According to vdW-DF-C09, MgCdS2 (R3m) has an atomic volume of 23.9 Å³/atom.